Simulation summary

[DFT (PBE)] Lu2HgS4 (No. 227): hole effective mass (harmonic mean over directions) = 0.245 m₀, Voigt–Reuss–Hill shear modulus = 23.53 GPa, isotropic Young's modulus in the Voigt–Reuss–Hill (VRH) scheme = 62.87 GPa, elastic modulus C11 = 85.07 GPa, elastic modulus C12 = 53.37 GPa
[DFT (PBEsol)] Sr2Cl2BrI (R3m), +1.2% biaxial strain in the (0001) plane: hole effective mass (harmonic mean over directions) = 1.562 m₀, elastic strain energy = 0.798 meV atom⁻¹, mean in-plane stress σ_∥ (positive = tensile) = 0.312 GPa
[GLLB-SC] rhombohedral BaTiO3, (0001) biaxial strain, ε = -3% (remark: doubtful: the result may have an error that comes from the set-up or the analysis): hole effective mass (harmonic mean over directions) = 1.282 m₀
[DFT (PBE)] Ba2TiSnO6 (No. 225) (remark: doubtful): hole effective mass (harmonic mean over directions) = 1.113 m₀